First-principles data

Q: What does HSE06 on r²SCAN+rVV10 geometries give for a freestanding (101)-oriented nonpolar Pbcn ZrO2 thin film with a thickness of 8 cation layers (indices defined for lattice constants 5.0, 5.6, 5.2 Å, nothing adsorbed) (remark: not checked against measurements; the Pbcn crystal isn't quite a minimum; the film left that phase as it relaxed, and what it became depends on the search; the k-mesh can miss a band edge)?
A: The E_vac − E_VBM averaged over both surfaces is 7.33 eV, the χ (mean of both faces) is 1.90 eV and the calculated energy band gap (counting any surface states) is 5.43 eV.